{"compound": "amorphous InGaZnO4 of low density (5.53 g/cm³)", "system": "O atom (bonded to 2 In and 1 Ga; 2.64 Å from the defect) at interstitial H (charge -1; as H on metal; nearest metals Zn at 1.7 Å, In at 1.9 Å, Zn at 2.9 Å, In at 2.9 Å and In at 3.4 Å)", "method": "HSE06 on r2SCAN geometries", "remark": "such values missed their lab check; a learned potential made the glass; usually not the lowest form at this charge", "quadrupole coupling C_Q of ¹⁷O [MHz]": 5.86}